r2SCAN meta-GGA predicts that the (11-1) surface plane of Ag<sub>4</sub>HgGe<sub>2</sub>S<sub>7</sub> (Cc) has a surface energy of 0.3 J/m².

r2SCAN meta-GGA gives the (110) surface plane of Li<sub>2</sub>PbO<sub>3</sub> (C2/c) a surface energy of 0.8 J/m².

r2SCAN+U gives the (010) surface plane of SrNiF<sub>4</sub> (Cmc2<sub>1</sub>) a surface energy of 0.5 J/m².

r2SCAN meta-GGA gives the (10-11) surface of CuPt-ordered GaAlAs2 (R3m) (remark: may be polar) a surface energy of 1.0 J/m².